First-principles data

Mg4SiGe (P4/mmm) | DFT-PBE | formation energy: -0.20 eV/atom
TaNbSb2 (Imm2) | DFT-r2SCAN | formation energy: -0.10 eV/atom
In5Sn (R32) | DFT (LDA) | formation energy: 0.02 eV/atom
Ta2AsP (Imm2) | MS2 (remark: doubtful: it includes the strain energy of another functional's geometry) | formation energy: -0.76 eV/atom
Zr2Ti2VN5 (R3m) | revTPSS (remark: doubtful: it includes the strain energy of another functional's geometry) | formation energy: -1.62 eV/atom
SnGeRhVTe6, isolated sheet | DFT-r2SCAN (remark: doubtful: it includes the strain energy of another functional's geometry) | formation energy: -0.26 eV/atom
PdCo5 (P-6m2) | AM05 | formation energy: 0.07 eV/atom
Ir3NiGe2Si2 (Pm) | DFT-PBEsol | formation energy: -0.55 eV/atom
Pt2Fe3 (Immm) | DFT-PBEsol (remark: doubtful: it includes the strain energy of another functional's geometry) | formation energy: -0.11 eV/atom
ordered Sn0.25Si0.75C (Amm2) | PET-MAD-S 1.6 (machine-learned potential) | formation energy: 0.05 eV/atom
SrAl2TiO6 (I-42m) | DFT-PBEsol | formation energy: -2.90 eV/atom
PbSi2CGe2 (P3m1) | LAK (remark: doubtful: it includes the strain energy of another functional's geometry) | formation energy: 0.46 eV/atom